Computed values

BaRhP in Cmce by r²SCAN → permittivity at 633 nm (ε1) -0.99, permittivity at 633 nm (ε2) 8.1
BaCa2LaAu4 in R-3m by r²SCAN → permittivity at 633 nm (ε1) -8.9, permittivity at 633 nm (ε2) 7.4
calcium gallium nitride (Ca2GaN) in P2_1/m, #11 by r²SCAN → permittivity at 633 nm (ε1) 3.2, permittivity at 633 nm (ε2) 3.8
Cu4Au2Al in I4/mmm by r²SCAN → permittivity at 633 nm (ε1) -11, permittivity at 633 nm (ε2) 9.8
Y4Pd12Zn in Im-3m by r²SCAN → permittivity at 633 nm (ε1) 7.3, permittivity at 633 nm (ε2) 26
hafnium titanium silicide (HfTiSi) in P-62m, #189 by r²SCAN → permittivity at 633 nm (ε1) -2.2, permittivity at 633 nm (ε2) 20
gold tin phosphide (AuSnP2) in C2/m, #12 by r²SCAN → permittivity at 633 nm (ε1) 2.7, permittivity at 633 nm (ε2) 16
Hf-Zr-Ru-Ir compound HfZrRuIr in F-43m, #216 by r²SCAN → permittivity at 633 nm (ε1) 6.3, permittivity at 633 nm (ε2) 15
Ba-Mg-Ag compound BaMgAg2 in R3m, #160 by r²SCAN → permittivity at 633 nm (ε1) -9.7, permittivity at 633 nm (ε2) 7.7
Fe-Co-Al compound Fe2CoAl in Immm, #71 by r²SCAN → permittivity at 633 nm (ε1) -0.47, permittivity at 633 nm (ε2) 16
Hf-Nb-Ir compound Hf2NbIr in P4/mmm, #123 by r²SCAN → permittivity at 633 nm (ε1) -5.9, permittivity at 633 nm (ε2) 16
W-Rh-Pd-Pt compound WRhPdPt in P4mm, #99 by r²SCAN → permittivity at 633 nm (ε1) -6.7, permittivity at 633 nm (ε2) 28
Ca-Pd-Cu compound Ca2Pd2Cu in C2/c, #15 by r²SCAN → permittivity at 633 nm (ε1) -4.2, permittivity at 633 nm (ε2) 12
Sc-Ru-Pt-Ga compound Sc2RuPtGa4 in Amm2, #38 by r²SCAN → permittivity at 633 nm (ε1) -1.5, permittivity at 633 nm (ε2) 17
Ti3Cu4 in I4/mmm by r²SCAN → permittivity at 633 nm (ε1) 3.6, permittivity at 633 nm (ε2) 25
Mn-Au compound Mn2Au in I4/mmm, #139 by r²SCAN → permittivity at 633 nm (ε1) 8.7, permittivity at 633 nm (ε2) 19
Sc5ZrAg4 in P4/mmm by r²SCAN → permittivity at 633 nm (ε1) -2.9, permittivity at 633 nm (ε2) 9.7
Mg-Ag-In compound Mg5AgIn8 in I-4, #82 by r²SCAN → permittivity at 633 nm (ε1) -33, permittivity at 633 nm (ε2) 25
Pt-Cu-Sn compound Pt4CuSn in C2/m, #12 by r²SCAN → permittivity at 633 nm (ε1) -8.6, permittivity at 633 nm (ε2) 17
cobalt aluminum germanide (CoAl6Ge2) in P-62m, #189 by r²SCAN → permittivity at 633 nm (ε1) 12, permittivity at 633 nm (ε2) 41
Mg-In-Ga compound Mg5In2Ga2 in Cmce, #64 by r²SCAN → permittivity at 633 nm (ε1) -23, permittivity at 633 nm (ε2) 22
Nb-V-Ir compound Nb3V3Ir2 in R32, #155 by r²SCAN → permittivity at 633 nm (ε1) -5.0, permittivity at 633 nm (ε2) 41
silver telluride (Ag5Te4) in I4/m, #87 by r²SCAN → permittivity at 633 nm (ε1) 3.8, permittivity at 633 nm (ε2) 8.5
silver gold antimonide (Ag2Au2Sb) in P4/mbm, #127 by r²SCAN → permittivity at 633 nm (ε1) -18, permittivity at 633 nm (ε2) 18